Computed values

Cs3TlF4 [R3m] was studied in hybrid DFT (HSE06), where its wavenumber of the lowest-lying optical phonon at the Brillouin zone centre (negative if imaginary) equals 37.26 cm-1.

Fe5Ir [C2/m] was studied in DFT-PBEsol, where its DOS near EF (about ±0.2 eV) equals 0.878 states/eV per atom, its spin polarisation near the Fermi level equals 12.31 % and its maximum local spin moment equals 2.533 Bohr magnetons.

Within DFT (r2SCAN), Mg2ZnO3 [Immm] ([010]–[100] shear strain: +1.2%) is found to have a Tr(κL)/3 at 300 K of 18.52 W/m·K and a Tr(κL)/3 at 300 K with zero isotopic mass variance of 19.02 W/m·K.

KFe2IO6 [R3] was studied in DFT-PBEsol, where its wavenumber of the lowest-lying optical phonon at the Brillouin zone centre (negative if imaginary) equals 111.7 cm-1.